- tetragonal YUSi₂O₈ (space group No. 119): r2SCAN+U electron mass (in the ab plane) 24 m_e
- orthorhombic calcium copper germanide (CaCu₃Ge) (space group No. 63): r2SCAN meta-GGA reflectance (450 nm) 58 %, reflectance (550 nm) 63 %, reflectance (633 nm) 67 %, reflectance (650 nm) 68 %
- monoclinic intermetallic Ti₄Ir₂In₅ (space group No. 10): r2SCAN meta-GGA bulk modulus 114 GPa
- tetragonal intermetallic SrIn₂Ga₂ (space group No. 139): r2SCAN meta-GGA resistivity times mean free path along worst axis 34.6 ×10⁻¹⁶ Ω m²
- orthorhombic intermetallic Nb₂VRh₅ (space group No. 55): r2SCAN meta-GGA mean Bader charge (Nb) 1.37 e, mean Bader charge (V) 1.07 e, mean Bader charge (Rh) -0.76 e
- CaLa2Co (space group R-3m): r2SCAN meta-GGA volume 34.7 Å³ per atom
- Na4Sc3NpS8 (space group R-3m): r2SCAN meta-GGA distance to the next valence band of its spin 0.00 eV
- triclinic C₉H₁₇Cl₄N₃O₅Pt (space group No. 2): r2SCAN+rVV10 nearest neighbours (H–O) 0.97 Å, nearest neighbours (N–H) 1.02 Å, nearest neighbours (H–C) 1.08 Å, nearest neighbours (N–O) 1.22 Å, nearest neighbours (N–C) 1.29 Å, nearest neighbours (C–C) 1.38 Å
- orthorhombic terbium erbium silver selenide (TbErAg₂Se₄) (space group No. 35): r2SCAN shifted to the HSE06 gap (remark: 4f levels left out) computed onset above band gap 0.50 eV, onset of direct absorption at 10 per μm 3.05 eV, direct absorption at 589 nm 0.0088 per μm, efficiency of an ideal solar cell 0.5 μm thick by direct absorption 11.6 %
- orthorhombic intermetallic VNiPt₄ (space group No. 65): r2SCAN meta-GGA absorption of a small sphere in water (400 to 700 nm) 7.8 μm²/μm³, absorption of a small sphere in water (700 to 1350 nm) 2.3 μm²/μm³
- FeF6 (space group C2/c): r2SCAN+U+rVV10 site moments (Fe) 3.19 μB
- tetragonal hafnium palladium germanide (HfPd₅Ge) (space group No. 123): HSE06 hybrid DFT computed band gap 0.00 eV